Computed values

With r2SCAN+rVV10, we obtain for the reaction [C5HF6O2]* + Ru(EtCp)2 → EtCp* + [C5HF6O2]Ru(EtCp)* (Ru(EtCp)2 = bis(ethylcyclopentadienyl)ruthenium) at a full inhibitor layer of hexafluoroacetylacetone (enol) (bound by Hhfac → C5HO2F6* + ½ H2; 2.5 per nm²) on bare Ru(0001) surface (1.57 nm² cell) (remark: not checked against measurements; from a constrained structure, not a true saddle) a transition-state energy relative to the separated reactants of 5.73 eV and a transition-state energy relative to the adsorbed state of 6.47 eV.

With PBE0-D3(BJ) on r2SCAN+rVV10 geometries, we obtain for the reaction Si-O + NH3 → Si-NH2 + H-O of one molecule with one Si-O bond in porous organosilicate glass (SiCOH) with two methyl groups to three Si (modelled as Si27C18O45H54) (at one 1.63 Å bond picked for a low product, with the attacked Si bonded to 3 O and 1 C, and the leaving O to 2 Si at an angle of 138° to the bond) (remark: barely checked against measurements; the glass is a bond-switching model; probably about 0.2 eV too low, to judge by coupled cluster on molecules) a transition-state energy relative to the gas-phase molecule and pristine glass of 1.37 eV and an energy barrier relative to the most stable pre-reaction complex at the bond of 1.72 eV.

Calculations on the reaction MoF6 → MoF6* (between the inhibitors) at a full inhibitor layer of aniline (bound by aniline → C6H6N* + ½ H2; 4.5 per nm²), less one molecule per cell, on bare TiN(100) surface (1.78 nm² cell) with r2SCAN+rVV10 (remark: not checked against measurements; the top may be a constrained point on the way into the layer) yield a transition-state energy relative to the separated reactants of -1.51 eV.

With optB88-vdW//r2SCAN+rVV10, we obtain for the reaction Ru(EtCp)2 → C14H17Ru* + H* (by C-H scission; Ru(EtCp)2 = bis(ethylcyclopentadienyl)ruthenium) at a full inhibitor layer of pyrrole (bound by pyrrole → C4H4N* + ½ H2; 4.0 per nm²) on bare Cu(111) surface (1.48 nm² cell) (remark: not checked against measurements) a transition-state energy relative to the separated reactants of 0.72 eV, a transition-state energy relative to the adsorbed state of 1.96 eV and a ΔE$_{TS}$, inhibited minus uninhibited surface, each at its best site of 0.54 eV.

With rev-vdW-DF2//r2SCAN+rVV10, we obtain for the reaction [C2H3O2]* + AlMe3 → Me* + [C2H3O2]AlMe2* (AlMe3 = trimethylaluminium) at a full inhibitor layer of acetic acid (bound by AcOH + OH* → C2H3O2* + H2O; 5.4 per nm²) on amorphous Al$_{2}$O$_{3}$ with 7.2 OH/nm² (1.11 nm² cell) (remark: not checked against measurements; from a constrained structure, not a true saddle; one patch of a glass that a learned potential made; the reference layer relaxed to a lower form; the slab has a lower form) a transition-state energy relative to the separated reactants of 1.00 eV and a transition-state energy relative to the adsorbed state of 2.13 eV.

Calculations on the reaction Mo(MeCp)(CO)2(NO) → Mo(MeCp)(CO)(NO)* + CO (Mo(MeCp)(CO)2(NO) = dicarbonyl(methylcyclopentadienyl)(nitrosyl)molybdenum) at a full inhibitor layer of acetylacetone (enol) (bound by Hacac + NH2* → C5H7O2* + NH3; 3.4 per nm²) on a-Si$_{3}$N$_{4}$ with 4.3 NH$_{2}$/nm² and 4.3 NH/nm² (1.16 nm² cell) with rev-vdW-DF2//r2SCAN+rVV10 (remark: not checked against measurements; from a constrained structure, not a true saddle; its edge-sharing tetrahedra may be unusually reactive; one patch of a glass that a learned potential made; the slab has a lower form) yield a transition-state energy relative to the separated reactants of 4.31 eV, a transition-state energy relative to the adsorbed state of 4.87 eV and a ΔE$_{TS}$, inhibited minus uninhibited surface, each at its best site of 3.78 eV.

With rev-vdW-DF2//r2SCAN+rVV10, we obtain for the reaction [C4H12NSi]* + Hf(NMe2)4 → NMe2* + [C4H12NSi]Hf(NMe2)3* (Hf(NMe2)4 = tetrakis(dimethylamido)hafnium) at a full inhibitor layer of bis(dimethylamino)dimethylsilane (bound by SiMe2(NMe2)2 → SiC4H12N* + C2H6N*; 1.3 per nm²) on bare W(110) (1.48 nm² cell) (remark: not checked against measurements; from a constrained structure, not a true saddle) a transition-state energy relative to the separated reactants of 2.53 eV and a transition-state energy relative to the adsorbed state of 3.17 eV.

Calculations on the reaction Si-C + HF → Si-F + H-C of one molecule with one Si-C bond in carbon-bridged OSG (SiCOH) with bridging CH$_{2}$:O = 1:3 (model Si$_{32}$C$_{16}$O$_{48}$H$_{32}$) (at one 1.86 Å bond picked for a low transition state, with the attacked Si bonded to 2 O and 2 C, and the leaving C to 2 H and 2 Si at angles of 105°, 106° and 126° to the bond) with rev-vdW-DF2 on r2SCAN+rVV10 geometries (remark: barely checked against measurements; the glass is a bond-switching model; probably about 0.2 eV too low, to judge by coupled cluster on molecules) yield a transition-state energy relative to the gas-phase molecule and pristine glass of 1.20 eV and an energy barrier relative to the most stable pre-reaction complex at the bond of 1.56 eV.

With rev-vdW-DF2//r2SCAN+rVV10, we obtain for the reaction Ru(EtCp)(dmpd) → C14H19Ru* + H* (by C-H scission; Ru(EtCp)(dmpd) = (2,4-dimethylpentadienyl)(ethylcyclopentadienyl)ruthenium) on Cu$_{2}$O(100) with 5.6 bridging OH/nm² (model of native copper oxide) (1.43 nm² cell) (remark: r2SCAN+rVV10 missed its lab check on barriers) a transition-state energy relative to the separated reactants of 0.62 eV.

With rev-vdW-DF2//r2SCAN+rVV10, we obtain for the reaction [C2H5S]* + HfCl4 → Cl* + [C2H5S]HfCl3 at a full inhibitor layer of ethanethiol (bound by EtSH + OH* → C2H5S* + H2O; 3.3 per nm²), less one molecule per cell, on amorphous HfO$_{2}$ with 6.7 OH/nm² (1.19 nm² cell) (remark: not checked against measurements; from a constrained structure, not a true saddle; one patch of a glass that a learned potential made; the true top may be higher) a transition-state energy relative to the separated reactants of -0.75 eV and a transition-state energy relative to the adsorbed state of 0.92 eV.

Calculations on the reaction RuCpEt(CO)2 → Ru(C5H5)Et(CO)* + CO (RuCpEt(CO)2 = dicarbonyl(cyclopentadienyl)(ethyl)ruthenium) at a full inhibitor layer of acetic acid (bound by AcOH + OH* → C2H3O2* + H2O; 0.7 per nm²) on methylated amorphous SiO2 (a model of SiOCH), with 2.8 Si-CH3 and 1.4 OH per nm² (1.45 nm² cell) with r2SCAN+rVV10 (remark: not checked against measurements; from a constrained structure, not a true saddle; one patch of a glass that a learned potential made; the slab may have a lower form) yield a transition-state energy relative to the separated reactants of 1.68 eV, a transition-state energy relative to the adsorbed state of 2.28 eV and a ΔE$_{TS}$, inhibited minus uninhibited surface, each at its best site of 0.32 eV.

Calculations on the reaction Hf(NMe2)4 → Hf(NMe2)3* + NMe2* (Hf(NMe2)4 = tetrakis(dimethylamido)hafnium) at a full inhibitor layer of (dimethylamino)trimethylsilane (bound by SiMe3(NMe2) → SiC5H14N* + ½ H2; 2.0 per nm²), less one molecule per cell, on bare Co(0001) surface (1.47 nm² cell) with rev-vdW-DF2//r2SCAN+rVV10 (remark: not checked against measurements; an unconfirmed saddle; the inhibitors move aside, over an unknown barrier) yield a transition-state energy relative to the separated reactants of -1.17 eV.

Calculations on the reaction Si-CH3 + H2S → Si-SH + CH4 of one molecule with one Si-CH3 bond in amorphous SiCN:H with a hydrogen content of 39 at.% (simulation cell Si$_{36}$N$_{22}$C$_{28}$H$_{54}$) (mean over 3 typical bonds) with r2SCAN on r2SCAN+rVV10 geometries (remark: barely checked against measurements; the glass is a bond-switching model; probably about 0.2 eV too low, to judge by coupled cluster on molecules) yield a transition-state energy relative to the gas-phase molecule and pristine glass of 2.35 eV and an energy barrier relative to the most stable pre-reaction complex at the bond of 2.38 eV.

With rev-vdW-DF2//r2SCAN+rVV10, we obtain for the reaction [C6H5N]H* + Hf(NMe2)4 → [C6H5N]Hf(NMe2)3* + HNMe2 (Hf(NMe2)4 = tetrakis(dimethylamido)hafnium) at a full inhibitor layer of aniline (bound by aniline + OH* → C6H6N* + H2O; 4.3 per nm²) on amorphous InGaZnO4 with 6.9 OH per nm² (1.16 nm² cell) (remark: not checked against measurements; a higher saddle may lie on the way; from a constrained structure, not a true saddle; one patch of a glass that a learned potential made; the slab has a lower form) a transition-state energy relative to the separated reactants of 2.47 eV and a transition-state energy relative to the adsorbed state of 3.17 eV.

Calculations on the reaction butanal → butanal* (bound by its C and its O) on hydroxylated monoclinic ZrO$_{2}$ ($\bar{1}$11) surface with a bridging OH density of 4.5 nm⁻² (1.33 nm² cell) with rev-vdW-DF2//r2SCAN+rVV10 (remark: r2SCAN+rVV10 missed its lab check on barriers) yield a transition-state energy relative to the separated reactants of -0.98 eV.

Calculations on the reaction GaCl3 → GaCl2* + Cl* at a full inhibitor layer of aniline (bound by aniline → C6H6N* + ½ H2; 2.6 per nm²) on bare Mo(110) (1.54 nm² cell) with rev-vdW-DF2//r2SCAN+rVV10 (remark: not checked against measurements; from a constrained structure, not a true saddle; the inhibitors move aside, over an unknown barrier) yield a transition-state energy relative to the separated reactants of -0.76 eV and a transition-state energy relative to the adsorbed state of 0.58 eV.